First-principles data

Calculations on the (001) surface of Ta3Os in P4/mmm with r²SCAN yield a surface energy of 3.20 J/m². With r²SCAN, we obtain for SmYbHf2Si8C3N11 in P1, triclinic a volume of 11.3 Å³ per atom. With r²SCAN, we obtain for Li3Be3As2P in Cmcm, orthorhombic a net magnetic moment of 0.00 μB per atom. Calculations on BiNb3S6 in P6_322, hexagonal with r²SCAN yield a density of 5.40 g/cm³ and a cohesive energy of 5.07 eV/atom. With phonons alone in r2SCAN, at 300 K, we obtain for CsCl-type CaPd in Pm-3m (spin-orbit: if heavy) a phonon-limited resistivity at 300 K in r2SCAN, with any correction for spin-orbit coupling of 7.29 μΩ cm and a mean free path of electrons at 300 K in r2SCAN, with any correction for spin-orbit coupling of 24.4 nm. Calculations on K8LiTe in P3m1, trigonal with r²SCAN yield a shear modulus of 2 GPa and a Young's modulus of 6 GPa. With r²SCAN, we obtain for Na2Li10Sn3Sb in P4/mmm, tetragonal a density of 3.24 g/cm³, an energy above competing phases of 38 meV/atom, a cohesive energy of 2.34 eV/atom and a states at Fermi level of 0.28 per eV per atom. Calculations on SiSF8 in R3, rhombohedral with r2SCAN+rVV10 yield a shear modulus of 2 GPa and a Young's modulus of 6 GPa. With r²SCAN, we obtain for the Fe2CoRu(211) surface in Fm-3m, cubic a work function of 4.23 eV. With r²SCAN, we obtain for the Ca3Ag4I10(001) surface in P-1, triclinic a surface energy of 0.02 J/m². With r2SCAN+rVV10, we obtain for AgBi8Cu7O8Se2S6 in C2, monoclinic a volume of 16.4 Å³ per atom. Calculations on ZrSnO4 in Pca2_1, orthorhombic with r²SCAN yield a lattice thermal conductivity along a at 300 K by the Boltzmann equation in r2SCAN of 7.74 W/(m K), a lattice thermal conductivity along b at 300 K by the Boltzmann equation in r2SCAN of 10.05 W/(m K), a lattice thermal conductivity along c at 300 K by the Boltzmann equation in r2SCAN of 10.25 W/(m K), a free path beyond which half of the heat is carried at 300 K by the Boltzmann equation in r2SCAN of 47.6 nm, a mean lattice thermal conductivity with one isotope of each element at 300 K by the Boltzmann equation in r2SCAN of 9.51 W/(m K) and a share of the heat-carrying phonons' scattering that is by four-phonon collisions at 300 K by the Boltzmann equation in r2SCAN of 2.8 %. With r²SCAN, we obtain for the Re2RuB6(010) surface in Cmcm, orthorhombic a work function of 4.90 eV. Calculations on the SrIrO3(110) surface in Cmcm, orthorhombic with r²SCAN yield a surface energy of 1.42 J/m². Calculations on Sm3MgAlS7 in P6_3, hexagonal with HSE06 (remark: 4f moments left out) yield a net magnetic moment of 0.00 μB per atom. With r²SCAN, we obtain for Ga in R-3m (no spin) a density of 5.34 g/cm³, a cohesive energy of 2.79 eV/atom and a states at Fermi level of 0.202 per eV per atom. Experiment gives Ga (Cmce) a cohesive energy of 2.78 eV per atom (sublimation energy). Experiment gives Ga (alpha (A11), Cmce) a density of 5.91 g/cm³. With r²SCAN, we obtain for CaLaAgS3 in Pnma a net magnetic moment of 0.00 μB per atom. Calculations on Sr2AgHg2(AsO4)3 in I4_1/acd, tetragonal with r²SCAN yield a formation energy of -1.57 eV per atom. Calculations on BeSeO4 in C222_1, orthorhombic with r2SCAN+rVV10 yield a lattice thermal conductivity in its best direction at 300 K by the Boltzmann equation in r2SCAN of 8.74 W/(m K). With r²SCAN, we obtain for HfZr3N4 in Pm-3m, cubic a logarithmic mean energy of the phonons that couple in r2SCAN of 27.9 meV, a London penetration depth without defects in r2SCAN of 30 nm, a coherence length without defects in r2SCAN of 58 nm, a spread of the superconducting gap over the Fermi surface in r2SCAN of 46 % and a product of λ and the phonons' mean square energy in r2SCAN of 1207 meV². Calculations on Sc2VMoC4 in P-6m2, hexagonal with r²SCAN (remark: the magnetic order is undecided) yield a net magnetic moment of 0.01 μB per atom. With anisotropic Eliashberg theory in r2SCAN, we obtain for NiCuSi4 in P4/mmm, tetragonal (spin-orbit: if heavy) a superconducting temperature by anisotropic Eliashberg theory in r2SCAN, with any correction for spin-orbit coupling of 2.4 K. With r2SCAN+U, we obtain for Li5CuO3 in P3m1, trigonal a volume of 8.5 Å³ per atom. Calculations on La3Ti2Ge4N11 in P4bm with r²SCAN yield a formation energy of -1.00 eV per atom.